bare Ru(0001) versus amorphous TiO2 with 4.1 OH per nm², initial uptake of tricarbonyl(trimethylenemethane)ruthenium after the inhibitor butanal (100 Pa; a full layer wherever it stays), precursor at 10 Pa; transition-state theory on rev-vdW-DF2//r2SCAN+rVV10 (no better than guessing on published processes) (remark: this method missed its lab check on sticking probabilities; first steps on ideal surfaces, not a film's selectivity; one patch of a glass that a learned potential made; this approach missed its lab check on selectivity; uptake on Ru(0001) may be too high; uptake on TiO2 is rough); log10 of the uptake rate on Ru(0001) over that on TiO2 (150 °C) -2.8; log10 of the uptake rate on Ru(0001) over that on TiO2 (250 °C) -1.8